[r²SCAN+rVV10] SrYCuTe3 (Pnma): incompressibility = 43 GPa
[r2SCAN meta-GGA] orthorhombic AlZr4C2 (Cmcm): calculated energy band gap = 0.00 eV